Calculated properties

| formula | space group | experiment | theory | remark | result |
|---|---|---|---|---|---|
| ZrLaSb | I4/mmm | - | r2SCAN | - | max. atomic moment 0.21 μ_B; μ_0M 0.00 T; magnitude of the spin polarization at the Fermi level 0.00 %; min(E_non-FM) − E_FM -6 meV per magnetic atom |
| Zr₄CrCa₂₃O₃₂ | P2/m | - | r²SCAN0 | the magnetic order is undecided | max. atomic moment 3.33 μ_B; μ_0M 0.05 T |
| FeV | Fd3̄m | FeV (CuZn type, Pm-3m): saturation moment per atom 0.49 μB (0 K, ordered state); FeV (Pm-3m): ordered moment 0.9 μB (for Fe, ordered alloy, sublattice average, slight atomic disorder, neutron diffraction) | r2SCAN | - | max. atomic moment 2.37 μ_B; μ_0M 0.47 T; magnitude of the spin polarization at the Fermi level 68 % |
| CoLaGe | P4/nmm | - | r2SCAN | - | max. atomic moment 1.48 μ_B; μ_0M 0.00 T; magnitude of the spin polarization at the Fermi level 0.00 % |
| VTi₂O₄ | C2/c | - | r²SCAN+U | - | max. atomic moment 2.12 μ_B; μ_0M 0.00 T |
| AlGd₂Ge₆ | C2/m | - | r2SCAN | - | max. atomic moment 7.10 μ_B; μ_0M 0.00 T; magnitude of the spin polarization at the Fermi level 0.00 %; min(E_non-FM) − E_FM -18 meV per magnetic atom |
| CoMgGe₂O₆ | C2/c | - | r²SCAN+U | - | max. atomic moment 2.61 μ_B; μ_0M 0.00 T; min(E_non-FM) − E_FM -2 meV per magnetic atom |
| Ti₂LiO₄ | C2/m | - | r2SCAN | - | max. atomic moment 0.23 μ_B; μ_0M 0.00 T; min(E_non-FM) − E_FM -14 meV per magnetic atom |
| Hf₇CrO₁₆ | P1 | - | r²SCAN0 | the magnetic order is undecided | max. atomic moment 1.69 μ_B; μ_0M 0.09 T; min(E_non-FM) − E_FM 0.0 meV per magnetic atom |
| huanghoite (BaCeC₂O₆F) | - | - | r²SCAN+rVV10 | the magnetic order is undecided | max. atomic moment 0.94 μ_B; μ_0M 0.08 T; min(E_non-FM) − E_FM 0.0 meV per magnetic atom |
| V₃GaN₂ | P6₃/mmc | - | r2SCAN | - | max. atomic moment 1.07 μ_B; μ_0M 0.00 T; magnitude of the spin polarization at the Fermi level 0.00 % |
| alpha-MoMnO₄ | - | - | r²SCAN+U+rVV10 | - | max. atomic moment 4.15 μ_B; μ_0M 0.00 T; min(E_non-FM) − E_FM -5 meV per magnetic atom |